{"compound": "antiperovskite La3AlN", "space_group": "Pm-3m", "system": "(210) surface", "method": "r2SCAN", "work function φ [eV]": 2.62}
{"compound": "HgTl5Te2", "space_group": "Pbam", "system": "(120) surface", "method": "r2SCAN", "work function φ [eV]": 3.52}